First-principles data

At the r²SCAN+rVV10//rev-vdW-DF2 level, *CHCHO → *CHCO + *H over Rh(100) (remark: the same calculation in rev-vdW-DF2 missed its lab check) shows an activation energy from the adsorbed reactant of 0.67 eV.